Relaxed structures from a DFT study of the reaction Hf(NMe2)3* → Hf(NMe2)2* + NMe2* (further dissociation; following Hf(NMe2)4 → Hf(NMe2)3* + NMe2*; the grafted Hf is bonded to one N of the surface) on bare cubic TaN(100), distorted

They can include metastable forms and reference structures, such as a clean host or a free molecule. Learned potentials proposed many of the starting structures, and made any amorphous part.

A slab (C8H24HfN52Ta48, net moment 1.6 μB), relaxed in r2SCAN+rVV10 with the first 32 atoms held:
133
Lattice="12.4087 0 0 0 12.4087 0 0 0 22.5" pbc="T T F"
N 0 0 6
N 3.102 0 6
N 6.204 0 6
N 9.306 0 6
Ta 1.551 1.551 6
Ta 4.653 1.551 6
Ta 7.755 1.551 6
Ta 10.858 1.551 6
N 0 3.102 6
N 3.102 3.102 6
N 6.204 3.102 6
N 9.306 3.102 6
Ta 1.551 4.653 6
Ta 4.653 4.653 6
Ta 7.755 4.653 6
Ta 10.858 4.653 6
N 0 6.204 6
N 3.102 6.204 6
N 6.204 6.204 6
N 9.306 6.204 6
Ta 1.551 7.755 6
Ta 4.653 7.755 6
Ta 7.755 7.755 6
Ta 10.858 7.755 6
N 0 9.306 6
N 3.102 9.306 6
N 6.204 9.306 6
N 9.306 9.306 6
Ta 1.551 10.858 6
Ta 4.653 10.858 6
Ta 7.755 10.858 6
Ta 10.858 10.858 6
N 1.544 7.9 8.033
N 4.617 1.376 8.096
N 10.877 1.369 8.119
N 1.575 1.746 8.095
N 7.675 1.743 8.094
N 1.496 4.501 8.068
N 7.663 4.489 8.106
N 4.73 4.885 8.118
N 10.874 7.542 8.062
N 7.872 7.938 8.091
Ta 3.249 9.292 8.127
N 1.571 10.667 8.122
N 7.853 10.702 8.107
N 4.632 11.02 8.14
Ta 2.918 12.393 8.126
Ta 9.128 0.054 8.165
Ta 6.018 3.104 8.238
Ta 9.384 3.111 8.169
Ta 12.241 3.107 8.172
Ta 3.241 3.171 8.174
N 10.915 4.831 8.163
Ta 2.959 6.2 8.193
Ta 9.168 6.162 8.162
Ta 6.394 6.253 8.167
N 4.651 7.588 8.151
Ta 6.146 9.306 8.201
Ta 9.549 9.289 8.171
Ta 12.276 9.291 8.233
N 10.823 11.074 8.154
Ta 0.17 12.395 8.24
Ta 6.363 12.397 8.165
Ta 0.17 6.226 8.368
Ta 1.48 1.442 10.182
Ta 4.69 1.637 10.186
Ta 7.803 1.651 10.214
Ta 10.697 1.65 10.221
Ta 4.594 4.639 10.201
Ta 7.817 4.565 10.22
Ta 4.841 7.87 10.248
Ta 7.671 7.857 10.209
Ta 4.805 10.744 10.226
Ta 7.646 10.78 10.216
Ta 10.973 10.851 10.22
N 3.169 0.007 10.303
Ta 10.677 4.511 10.27
Ta 10.877 7.833 10.317
N 12.385 3.098 10.415
Ta 1.621 4.655 10.352
N 9.297 6.245 10.381
N 3.241 6.278 10.435
Ta 1.642 7.701 10.355
N 3.157 9.325 10.382
N 9.32 9.359 10.424
N 9.265 12.378 10.416
N 6.194 0.047 10.466
N 12.265 0.089 10.506
N 3.092 3.02 10.475
N 12.31 6.132 10.502
N 6.234 6.184 10.46
N 0.083 9.306 10.473
Ta 1.486 10.926 10.45
N 6.176 3.139 10.589
N 9.252 3.079 10.929
N 6.251 9.311 10.965
H 0.93 0.735 12.548
N 1.641 11.173 12.458
N 1.556 4.687 12.573
Hf 0.344 6.555 12.632
N 10.862 7.794 12.572
H -0.001 3.277 12.866
H 3.583 4.152 12.922
H 3.264 5.909 12.877
H 9.404 6.287 12.869
H 8.754 7.945 12.856
H 2.229 9.214 12.926
H 12.155 9.458 12.885
H 10.418 9.853 12.888
H 2.648 0.538 13.03
C 1.646 0.071 13.057
H 1.637 2.674 13.216
C 2.865 4.946 13.196
C 9.609 7.315 13.165
C 11.17 9.099 13.186
C 0.97 3.543 13.282
C 2.299 10.225 13.332
H 3.369 10.466 13.472
H 1.327 0.045 14.11
H 0.85 3.781 14.347
H 2.777 4.952 14.287
H 9.655 7.37 14.259
H 11.144 9.032 14.28
H 1.833 10.224 14.326
N 0.979 7.036 14.538
H 2.952 7.735 14.489
H 11.477 6.259 15.007
C 2.166 7.5 15.209
C 12.363 6.682 15.503
H 1.974 8.405 15.806
H 2.561 6.743 15.906
H 12.02 7.549 16.093
H 0.307 5.921 16.217

A slab (C8H24HfN52Ta48, net moment 1.6 μB), relaxed in r2SCAN+rVV10 with the first 32 atoms held:
133
Lattice="12.4087 0 0 0 12.4087 0 0 0 22.5" pbc="T T F"
N 0 0 6
N 3.102 0 6
N 6.204 0 6
N 9.306 0 6
Ta 1.551 1.551 6
Ta 4.653 1.551 6
Ta 7.755 1.551 6
Ta 10.858 1.551 6
N 0 3.102 6
N 3.102 3.102 6
N 6.204 3.102 6
N 9.306 3.102 6
Ta 1.551 4.653 6
Ta 4.653 4.653 6
Ta 7.755 4.653 6
Ta 10.858 4.653 6
N 0 6.204 6
N 3.102 6.204 6
N 6.204 6.204 6
N 9.306 6.204 6
Ta 1.551 7.755 6
Ta 4.653 7.755 6
Ta 7.755 7.755 6
Ta 10.858 7.755 6
N 0 9.306 6
N 3.102 9.306 6
N 6.204 9.306 6
N 9.306 9.306 6
Ta 1.551 10.858 6
Ta 4.653 10.858 6
Ta 7.755 10.858 6
Ta 10.858 10.858 6
N 1.545 7.904 8.034
N 4.618 1.372 8.095
N 10.873 1.37 8.118
N 1.571 1.747 8.093
N 7.672 1.742 8.093
N 1.496 4.495 8.068
N 7.659 4.489 8.105
N 4.727 4.885 8.122
N 10.873 7.543 8.061
N 4.649 7.588 8.149
N 7.871 7.938 8.092
Ta 3.25 9.294 8.128
N 1.571 10.668 8.122
N 7.854 10.7 8.107
N 4.629 11.021 8.139
Ta 2.917 12.395 8.129
Ta 9.127 0.052 8.166
Ta 6.012 3.103 8.232
Ta 9.382 3.113 8.171
Ta 12.238 3.107 8.169
Ta 3.241 3.166 8.177
N 10.914 4.831 8.164
Ta 2.956 6.2 8.195
Ta 9.168 6.163 8.163
Ta 6.392 6.254 8.166
Ta 6.145 9.306 8.2
Ta 9.547 9.289 8.176
Ta 12.275 9.293 8.232
N 10.821 11.074 8.153
Ta 0.17 12.395 8.234
Ta 6.363 12.394 8.164
Ta 0.173 6.225 8.357
Ta 1.486 1.446 10.18
Ta 4.687 1.637 10.185
Ta 7.805 1.649 10.211
Ta 10.7 1.652 10.219
Ta 4.583 4.639 10.203
Ta 7.822 4.568 10.217
Ta 4.84 7.869 10.246
Ta 7.674 7.856 10.209
Ta 4.805 10.747 10.225
Ta 7.649 10.782 10.216
Ta 10.976 10.85 10.219
N 3.169 0.004 10.307
Ta 10.677 4.515 10.274
Ta 1.631 4.649 10.348
Ta 10.87 7.839 10.314
N 12.386 3.101 10.41
N 9.299 6.247 10.384
N 3.238 6.283 10.438
Ta 1.646 7.707 10.351
N 3.158 9.327 10.385
N 9.318 9.363 10.428
Ta 1.486 10.922 10.45
N 9.267 12.379 10.417
N 6.195 0.048 10.465
N 12.271 0.09 10.502
N 3.091 3.015 10.484
N 12.32 6.137 10.489
N 6.233 6.184 10.455
N 0.083 9.303 10.472
N 6.177 3.141 10.575
N 9.251 3.077 10.924
N 6.253 9.311 10.957
N 1.639 11.164 12.459
H 0.936 0.729 12.551
N 1.561 4.686 12.568
Hf 0.335 6.546 12.623
N 10.857 7.794 12.567
H 0.02 3.26 12.859
H 3.596 4.18 12.921
H 3.251 5.932 12.882
H 9.394 6.292 12.866
H 8.75 7.953 12.855
H 2.216 9.202 12.927
H 12.158 9.451 12.883
H 10.423 9.853 12.892
H 2.651 0.525 13.038
C 1.647 0.061 13.061
H 1.665 2.673 13.206
C 2.864 4.962 13.196
C 9.603 7.319 13.162
C 11.173 9.095 13.185
C 0.989 3.535 13.275
C 2.292 10.213 13.332
H 3.363 10.447 13.473
H 1.325 0.033 14.112
H 0.866 3.769 14.34
H 2.774 4.961 14.287
H 9.652 7.373 14.256
H 11.15 9.023 14.278
H 1.825 10.214 14.327
N 0.944 7.014 14.541
H 2.903 7.751 14.534
H 11.455 6.181 14.967
C 2.109 7.494 15.237
C 12.321 6.621 15.484
H 1.888 8.39 15.838
H 2.506 6.739 15.935
H 11.945 7.471 16.078
H 0.272 5.86 16.195

A slab (C8H24HfN52Ta48, net moment 1.2 μB), relaxed in r2SCAN+rVV10 with the first 32 atoms held:
133
Lattice="12.4087 0 0 0 12.4087 0 0 0 22.5" pbc="T T F"
N 0 0 6
N 3.102 0 6
N 6.204 0 6
N 9.306 0 6
Ta 1.551 1.551 6
Ta 4.653 1.551 6
Ta 7.755 1.551 6
Ta 10.858 1.551 6
N 0 3.102 6
N 3.102 3.102 6
N 6.204 3.102 6
N 9.306 3.102 6
Ta 1.551 4.653 6
Ta 4.653 4.653 6
Ta 7.755 4.653 6
Ta 10.858 4.653 6
N 0 6.204 6
N 3.102 6.204 6
N 6.204 6.204 6
N 9.306 6.204 6
Ta 1.551 7.755 6
Ta 4.653 7.755 6
Ta 7.755 7.755 6
Ta 10.858 7.755 6
N 0 9.306 6
N 3.102 9.306 6
N 6.204 9.306 6
N 9.306 9.306 6
Ta 1.551 10.858 6
Ta 4.653 10.858 6
Ta 7.755 10.858 6
Ta 10.858 10.858 6
N 1.59 7.828 8.04
N 10.824 1.342 8.107
N 4.59 1.47 8.126
N 1.566 1.741 8.134
N 7.829 1.737 8.116
Ta 9.505 3.128 8.147
N 1.415 4.541 8.081
N 7.8 4.494 8.102
N 4.779 4.81 8.133
N 10.885 4.867 8.106
N 4.638 7.578 8.134
N 10.876 7.551 8.063
N 7.832 7.963 8.104
Ta 3.238 9.312 8.124
N 1.554 10.688 8.142
N 7.803 10.689 8.111
N 4.65 11.042 8.124
N 10.85 11.041 8.143
Ta 2.933 12.401 8.106
Ta 6.344 0.033 8.175
Ta 9.1 0.006 8.151
Ta 6.149 3.101 8.249
Ta 12.232 3.11 8.226
Ta 3.163 3.256 8.15
Ta 3.018 6.088 8.166
Ta 6.39 6.232 8.184
Ta 9.14 6.217 8.168
Ta 6.13 9.306 8.209
Ta 9.544 9.282 8.17
Ta 12.29 9.268 8.22
Ta 0.148 12.385 8.282
Ta 0.139 6.241 8.418
Ta 1.457 1.469 10.211
Ta 10.912 1.508 10.194
Ta 7.637 1.643 10.228
Ta 4.771 1.676 10.22
Ta 10.836 4.519 10.24
Ta 4.771 4.574 10.228
Ta 7.644 4.582 10.229
Ta 7.641 7.845 10.22
Ta 4.799 7.858 10.231
Ta 4.783 10.749 10.212
Ta 7.631 10.775 10.22
Ta 10.956 10.861 10.215
N 3.158 0.021 10.292
N 9.268 6.209 10.333
Ta 10.881 7.787 10.332
N 9.257 12.399 10.35
N 3.107 3.077 10.399
Ta 1.568 4.731 10.377
N 3.239 6.229 10.358
Ta 1.529 7.681 10.397
N 3.127 9.309 10.36
N 9.316 9.349 10.407
N 6.174 0.013 10.521
N 0.024 3.084 10.509
N 9.306 3.052 10.466
N 0.085 9.349 10.455
Ta 1.503 11.012 10.529
N 12.256 6.118 10.573
N 6.214 6.209 10.554
N 12.31 0.036 10.694
N 6.217 3.112 10.917
N 6.226 9.311 10.936
N 1.729 11.16 12.546
N 1.571 4.68 12.623
N 10.835 7.76 12.569
H 3.686 10.362 12.621
Hf 0.309 6.526 12.695
H 9.369 6.26 12.831
H 1.757 2.579 12.918
H 3.641 4.26 12.902
H 3.219 5.993 12.876
H 8.74 7.923 12.937
H 12.171 9.371 12.911
H 10.447 9.836 12.862
H 0.093 3.203 12.97
H 3.57 12.095 13.04
C 3.063 11.118 13.117
H 12.225 11.852 13.095
C 1.124 3.427 13.239
C 2.887 5.008 13.204
C 9.597 7.266 13.179
C 11.162 9.055 13.186
C 0.829 11.794 13.492
H 1.15 0.412 13.737
H 1.986 8.922 14.015
H 3.034 10.845 14.179
H 1.204 3.491 14.331
H 2.837 5.003 14.298
H 9.688 7.254 14.272
H 11.107 8.99 14.279
H 0.802 11.233 14.436
N 0.96 7.19 14.522
C 1.769 8.318 14.898
H 12.397 5.511 15.344
H 2.728 8.008 15.346
H 1.263 8.96 15.639
C 0.6 6.369 15.658
H 1.484 5.965 16.179
H 0.01 6.926 16.402

A slab (C8H24HfN52Ta48, net moment 1 μB), relaxed in r2SCAN+rVV10 with the first 32 atoms held:
133
Lattice="12.4087 0 0 0 12.4087 0 0 0 22.5" pbc="T T F"
N 0 0 6
N 3.102 0 6
N 6.204 0 6
N 9.306 0 6
Ta 1.551 1.551 6
Ta 4.653 1.551 6
Ta 7.755 1.551 6
Ta 10.858 1.551 6
N 0 3.102 6
N 3.102 3.102 6
N 6.204 3.102 6
N 9.306 3.102 6
Ta 1.551 4.653 6
Ta 4.653 4.653 6
Ta 7.755 4.653 6
Ta 10.858 4.653 6
N 0 6.204 6
N 3.102 6.204 6
N 6.204 6.204 6
N 9.306 6.204 6
Ta 1.551 7.755 6
Ta 4.653 7.755 6
Ta 7.755 7.755 6
Ta 10.858 7.755 6
N 0 9.306 6
N 3.102 9.306 6
N 6.204 9.306 6
N 9.306 9.306 6
Ta 1.551 10.858 6
Ta 4.653 10.858 6
Ta 7.755 10.858 6
Ta 10.858 10.858 6
N 10.853 1.347 8.107
N 1.492 1.731 8.109
N 7.749 1.717 8.072
Ta 6.042 3.083 8.118
Ta 12.201 3.092 8.148
N 1.5 4.47 8.124
N 7.747 4.471 8.139
N 4.673 4.826 8.144
N 10.901 4.838 8.113
Ta 0.204 6.207 8.14
Ta 6.371 6.196 8.112
N 10.905 7.572 8.111
N 7.741 7.932 8.127
N 1.531 7.952 8.095
Ta 6.056 9.341 8.132
Ta 12.192 9.328 8.123
N 1.535 10.669 8.125
N 7.761 10.692 8.069
N 4.636 11.035 8.091
N 10.846 11.047 8.139
Ta 0.17 12.393 8.145
Ta 2.959 0.01 8.212
Ta 6.353 0.001 8.218
N 4.66 1.376 8.167
Ta 3.185 3.098 8.228
Ta 9.429 3.084 8.231
Ta 2.973 6.205 8.215
Ta 9.214 6.204 8.227
N 4.679 7.588 8.153
Ta 9.465 9.322 8.225
Ta 3.235 9.317 8.261
Ta 9.143 12.396 8.269
Ta 1.638 1.625 10.208
Ta 10.807 1.624 10.193
Ta 4.528 4.548 10.234
Ta 1.643 4.585 10.227
Ta 10.757 4.738 10.223
Ta 7.868 4.775 10.233
Ta 7.864 7.647 10.226
Ta 1.618 7.693 10.182
Ta 10.753 7.708 10.205
Ta 4.564 7.816 10.224
Ta 1.635 10.848 10.196
N 0.045 0.014 10.346
Ta 7.838 1.546 10.328
Ta 4.486 1.677 10.293
N 6.198 3.122 10.326
N 0.005 9.252 10.291
N 6.211 9.262 10.325
Ta 4.52 10.724 10.341
Ta 7.878 10.882 10.327
N 12.378 3.133 10.432
N 0.027 6.192 10.413
N 6.208 6.202 10.371
N 6.138 12.403 10.372
N 3.113 0.018 10.505
N 9.413 0.03 10.539
Ta 10.815 10.859 10.476
N 9.292 3.161 10.562
N 3.142 6.18 10.602
N 9.267 9.272 10.563
N 2.979 9.232 10.652
N 3.051 3.115 10.895
N 9.329 6.214 10.886
N 11.122 10.694 12.478
Hf 6.448 12.123 12.52
N 7.661 1.582 12.579
N 4.622 10.789 12.576
H 10.552 8.676 12.707
H 11.662 0.293 12.82
H 6.116 3.012 12.806
H 5.938 9.139 12.807
H 3.168 12.284 12.943
H 9.313 0.316 12.961
H 9.69 2.062 12.999
H 7.762 3.678 12.955
H 4.201 8.742 12.97
H 12.267 9.009 13.066
C 11.242 9.414 13.139
H 2.559 10.612 13.059
C 7.119 2.807 13.175
C 4.979 9.495 13.185
C 8.939 1.295 13.253
C 3.42 11.273 13.263
C 11.714 11.726 13.305
H 0.37 11.522 13.511
H 8.611 9.802 13.75
H 10.988 9.489 14.204
N 7.247 11.288 14.193
H 8.811 1.304 14.342
H 7.08 2.709 14.268
H 5.057 9.586 14.275
H 11.205 11.796 14.277
H 3.571 11.272 14.35
C 8.174 10.287 14.625
H 5.875 0.322 14.894
H 7.693 9.515 15.249
H 8.997 10.713 15.225
C 6.587 11.971 15.282
H 7.286 0.107 15.936
H 5.991 11.294 15.917

A slab (C8H24HfN52Ta48, net moment 1 μB), relaxed in r2SCAN+rVV10 with the first 32 atoms held:
133
Lattice="12.4087 0 0 0 12.4087 0 0 0 22.5" pbc="T T F"
N 0 0 6
N 3.102 0 6
N 6.204 0 6
N 9.306 0 6
Ta 1.551 1.551 6
Ta 4.653 1.551 6
Ta 7.755 1.551 6
Ta 10.858 1.551 6
N 0 3.102 6
N 3.102 3.102 6
N 6.204 3.102 6
N 9.306 3.102 6
Ta 1.551 4.653 6
Ta 4.653 4.653 6
Ta 7.755 4.653 6
Ta 10.858 4.653 6
N 0 6.204 6
N 3.102 6.204 6
N 6.204 6.204 6
N 9.306 6.204 6
Ta 1.551 7.755 6
Ta 4.653 7.755 6
Ta 7.755 7.755 6
Ta 10.858 7.755 6
N 0 9.306 6
N 3.102 9.306 6
N 6.204 9.306 6
N 9.306 9.306 6
Ta 1.551 10.858 6
Ta 4.653 10.858 6
Ta 7.755 10.858 6
Ta 10.858 10.858 6
N 10.857 1.359 8.116
N 1.495 1.729 8.109
N 7.753 1.727 8.063
Ta 6.029 3.07 8.124
Ta 12.216 3.106 8.147
N 1.513 4.474 8.127
N 7.739 4.464 8.13
N 4.684 4.824 8.143
N 10.869 4.85 8.114
Ta 0.187 6.2 8.13
Ta 6.383 6.196 8.119
N 10.886 7.573 8.143
N 1.524 7.939 8.107
N 7.737 7.943 8.113
Ta 6.038 9.34 8.132
Ta 12.206 9.326 8.104
N 1.541 10.668 8.119
N 7.749 10.69 8.067
N 4.641 11.041 8.091
N 10.846 11.039 8.143
Ta 0.165 12.393 8.147
Ta 2.964 0.009 8.214
Ta 6.37 0.009 8.223
N 4.659 1.363 8.164
Ta 3.189 3.097 8.22
Ta 9.417 3.086 8.243
Ta 2.982 6.2 8.222
Ta 9.181 6.208 8.243
N 4.687 7.578 8.158
Ta 9.143 12.395 8.242
Ta 3.238 9.308 8.252
Ta 9.455 9.331 8.275
Ta 1.624 1.614 10.207
Ta 10.787 1.637 10.202
Ta 4.531 4.548 10.237
Ta 1.642 4.596 10.225
Ta 10.801 4.631 10.212
Ta 7.846 4.72 10.212
Ta 1.632 7.672 10.186
Ta 7.827 7.688 10.199
Ta 4.562 7.803 10.226
Ta 10.764 7.816 10.219
Ta 1.61 10.858 10.189
N 0.02 0.008 10.343
Ta 7.835 1.607 10.323
Ta 4.484 1.666 10.29
N 6.193 3.125 10.347
N 0.019 9.255 10.303
N 6.197 9.264 10.338
Ta 4.507 10.726 10.336
Ta 7.87 10.829 10.318
N 0.02 6.191 10.383
N 6.216 6.197 10.382
N 6.162 12.397 10.367
N 3.107 0.013 10.511
N 9.387 0.016 10.498
N 12.393 3.118 10.462
Ta 10.795 10.811 10.492
N 9.3 3.169 10.632
N 3.147 6.171 10.625
N 2.974 9.234 10.639
N 9.364 6.209 10.678
N 9.23 9.257 10.656
N 3.048 3.109 10.879
N 11.101 10.662 12.496
Hf 6.436 12.128 12.506
N 7.657 1.586 12.575
N 4.612 10.795 12.574
H 10.52 8.649 12.744
H 11.676 0.256 12.811
H 6.119 3.02 12.828
H 5.931 9.149 12.812
H 9.306 0.305 12.932
H 3.151 12.283 12.939
H 9.688 2.049 13.008
H 7.77 3.673 12.988
H 4.195 8.746 12.966
H 12.238 8.977 13.097
H 2.548 10.609 13.052
C 8.934 1.279 13.245
C 7.122 2.803 13.194
C 11.215 9.388 13.169
C 4.969 9.503 13.185
C 3.406 11.273 13.258
C 11.718 11.693 13.306
H 0.373 11.476 13.508
H 8.613 9.834 13.778
H 10.965 9.471 14.235
N 7.227 11.306 14.191
H 8.804 1.264 14.334
H 7.082 2.687 14.284
H 5.042 9.594 14.274
H 3.555 11.273 14.346
H 11.216 11.78 14.28
C 8.162 10.323 14.643
H 5.828 0.332 14.856
H 8.973 10.766 15.246
H 7.684 9.552 15.272
C 6.544 11.994 15.262
H 7.228 0.149 15.918
H 5.948 11.32 15.899

A slab (C8H24HfN52Ta48, net moment 0.7 μB), relaxed in r2SCAN+rVV10 with the first 32 atoms held:
133
Lattice="12.4087 0 0 0 12.4087 0 0 0 22.5" pbc="T T F"
N 0 0 6
N 3.102 0 6
N 6.204 0 6
N 9.306 0 6
Ta 1.551 1.551 6
Ta 4.653 1.551 6
Ta 7.755 1.551 6
Ta 10.858 1.551 6
N 0 3.102 6
N 3.102 3.102 6
N 6.204 3.102 6
N 9.306 3.102 6
Ta 1.551 4.653 6
Ta 4.653 4.653 6
Ta 7.755 4.653 6
Ta 10.858 4.653 6
N 0 6.204 6
N 3.102 6.204 6
N 6.204 6.204 6
N 9.306 6.204 6
Ta 1.551 7.755 6
Ta 4.653 7.755 6
Ta 7.755 7.755 6
Ta 10.858 7.755 6
N 0 9.306 6
N 3.102 9.306 6
N 6.204 9.306 6
N 9.306 9.306 6
Ta 1.551 10.858 6
Ta 4.653 10.858 6
Ta 7.755 10.858 6
Ta 10.858 10.858 6
N 10.857 1.34 8.109
N 4.652 1.373 8.11
N 1.485 1.725 8.108
N 7.743 1.688 8.15
Ta 6.067 3.08 8.119
N 1.483 4.46 8.114
N 7.749 4.475 8.147
N 4.67 4.817 8.147
N 10.917 4.838 8.096
Ta 6.352 6.21 8.119
N 4.67 7.599 8.115
N 10.913 7.578 8.103
N 7.737 7.927 8.123
N 1.551 7.955 8.104
Ta 12.207 9.331 8.121
N 1.552 10.658 8.124
N 7.772 10.684 8.136
N 4.621 11.031 8.09
N 10.846 11.043 8.143
Ta 0.17 12.38 8.142
Ta 6.351 12.372 8.126
Ta 3.179 3.102 8.212
Ta 9.444 3.083 8.195
Ta 12.191 3.082 8.163
Ta 0.215 6.211 8.16
Ta 2.978 6.208 8.204
Ta 9.222 6.199 8.212
Ta 6.057 9.335 8.181
Ta 9.466 9.317 8.189
Ta 2.942 12.407 8.205
Ta 9.166 0.005 8.328
Ta 3.261 9.311 8.284
Ta 1.663 1.639 10.216
Ta 10.82 1.597 10.202
Ta 4.528 1.675 10.211
Ta 4.528 4.547 10.239
Ta 1.66 4.576 10.226
Ta 7.89 4.755 10.232
Ta 10.768 4.759 10.209
Ta 1.594 7.696 10.192
Ta 10.77 7.661 10.2
Ta 1.617 10.866 10.197
N 6.149 0.02 10.289
N 6.189 3.106 10.349
N 6.221 6.167 10.341
Ta 7.931 7.585 10.254
Ta 4.535 7.784 10.328
N 6.265 9.3 10.294
N 12.395 9.255 10.301
Ta 4.505 10.808 10.339
Ta 7.871 10.975 10.293
N 0.045 0.023 10.362
N 12.386 3.128 10.412
N 0.037 6.177 10.441
N 3.097 0.042 10.533
Ta 7.81 1.463 10.523
N 9.3 3.126 10.492
N 9.299 9.273 10.466
Ta 10.776 10.87 10.47
N 3.133 6.181 10.609
N 2.957 9.258 10.607
N 9.406 0.045 10.655
N 3.078 3.102 10.919
N 9.348 6.183 10.943
Hf 6.197 9.247 12.383
N 7.755 1.537 12.543
N 11.015 10.702 12.481
H 6.647 3.335 12.638
N 4.668 10.793 12.597
H 5.906 0.106 12.708
H 10.405 8.699 12.688
H 11.39 0.326 12.864
H 8.819 12.179 13.004
H 4.182 0.391 13.066
H 3.325 9.218 13.077
H 12.095 9.007 13.178
C 11.075 9.429 13.161
H 2.622 10.844 13.175
C 5.02 12.095 13.183
C 7.244 2.684 13.276
C 11.556 11.752 13.313
H 7.156 6.108 13.363
C 3.532 10.251 13.362
C 8.435 0.668 13.485
H 0.238 11.646 13.459
H 8.069 3.276 13.705
N 6.943 8.108 13.89
H 9.275 1.195 13.966
H 6.609 2.361 14.115
C 7.372 6.77 14.204
H 10.739 9.523 14.203
H 7.753 0.364 14.294
H 11.092 11.751 14.309
H 5.207 11.995 14.261
H 8.454 6.723 14.403
H 3.739 10.295 14.439
H 6.847 10.068 14.681
C 7.148 9.042 14.98
H 6.854 6.378 15.092
H 8.204 9.12 15.277
H 6.555 8.789 15.872

A slab (C8H24HfN52Ta48, net moment 0.2 μB), relaxed in r2SCAN+rVV10 with the first 32 atoms held:
133
Lattice="12.4087 0 0 0 12.4087 0 0 0 22.5" pbc="T T F"
N 0 0 6
N 3.102 0 6
N 6.204 0 6
N 9.306 0 6
Ta 1.551 1.551 6
Ta 4.653 1.551 6
Ta 7.755 1.551 6
Ta 10.858 1.551 6
N 0 3.102 6
N 3.102 3.102 6
N 6.204 3.102 6
N 9.306 3.102 6
Ta 1.551 4.653 6
Ta 4.653 4.653 6
Ta 7.755 4.653 6
Ta 10.858 4.653 6
N 0 6.204 6
N 3.102 6.204 6
N 6.204 6.204 6
N 9.306 6.204 6
Ta 1.551 7.755 6
Ta 4.653 7.755 6
Ta 7.755 7.755 6
Ta 10.858 7.755 6
N 0 9.306 6
N 3.102 9.306 6
N 6.204 9.306 6
N 9.306 9.306 6
Ta 1.551 10.858 6
Ta 4.653 10.858 6
Ta 7.755 10.858 6
Ta 10.858 10.858 6
N 4.705 1.305 8.11
N 11.086 1.538 8.103
N 7.546 1.574 8.124
N 1.482 1.773 8.118
Ta 6.001 3.07 8.147
N 7.741 4.444 8.114
N 1.753 4.572 8.129
N 10.651 4.67 8.079
N 4.662 4.821 8.1
Ta 6.358 6.239 8.133
N 10.916 7.554 8.117
N 1.339 7.782 8.111
N 4.869 7.778 8.123
N 7.744 7.998 8.111
Ta 12.206 9.328 8.129
N 1.586 10.627 8.086
N 7.996 10.831 8.088
N 4.449 10.866 8.065
N 10.835 11.08 8.118
Ta 0.175 12.37 8.139
Ta 2.988 0.002 8.211
Ta 9.304 2.914 8.161
Ta 3.257 3.057 8.187
Ta 12.385 3.316 8.155
Ta 0.025 6.033 8.178
Ta 9.191 6.218 8.2
Ta 3.096 6.285 8.195
Ta 3.131 9.112 8.171
Ta 9.514 9.322 8.172
Ta 6.208 9.523 8.196
Ta 6.239 12.21 8.176
Ta 9.294 0.18 8.251
Ta 1.627 1.505 10.204
Ta 4.557 1.559 10.19
Ta 10.77 1.555 10.181
Ta 4.559 4.699 10.212
Ta 10.84 4.744 10.19
Ta 1.649 4.754 10.226
Ta 7.868 4.756 10.201
Ta 1.661 7.648 10.212
Ta 7.94 7.604 10.224
Ta 10.814 7.657 10.197
Ta 1.616 10.967 10.176
N 6.173 3.104 10.327
Ta 4.546 7.584 10.302
N 0.036 9.26 10.291
N 6.211 9.3 10.288
Ta 4.52 10.95 10.306
Ta 7.808 10.99 10.277
N 0.016 0.039 10.405
N 6.148 0.045 10.389
N 0.001 3.126 10.353
N 9.312 3.14 10.421
N 6.24 6.171 10.424
N 3.073 9.278 10.413
N 9.308 9.283 10.418
Ta 10.833 10.837 10.435
Ta 7.797 1.479 10.488
N 0.023 6.222 10.545
N 3.059 3.117 10.571
N 9.38 12.406 10.586
N 3.061 0.066 10.724
N 3.106 6.18 10.896
N 9.356 6.165 10.85
Hf 6.225 9.297 12.351
N 7.814 1.62 12.512
N 10.991 10.648 12.451
H 6.818 3.482 12.579
N 4.698 10.831 12.585
H 10.286 8.679 12.659
H 5.937 0.129 12.823
H 11.427 0.257 12.857
H 3.333 9.238 12.93
H 8.776 12.212 12.993
H 4.204 0.406 13.132
H 12 8.901 13.12
C 11 9.371 13.124
H 2.633 10.864 13.083
C 7.449 2.844 13.202
C 5.033 12.101 13.247
C 3.531 10.255 13.275
C 11.547 11.676 13.303
H 7.587 6.303 13.387
C 8.48 0.744 13.457
H 8.343 3.417 13.5
H 0.22 11.531 13.477
N 7.155 8.286 13.849
H 9.379 1.225 13.875
H 6.886 2.624 14.122
C 7.74 7.017 14.198
H 10.692 9.474 14.174
H 7.821 0.519 14.31
H 11.057 11.683 14.286
H 5.18 11.947 14.325
H 8.823 7.098 14.375
H 3.692 10.242 14.361
H 6.874 10.252 14.581
C 7.289 9.275 14.902
H 7.288 6.603 15.111
H 8.338 9.475 15.163
H 6.753 8.992 15.821
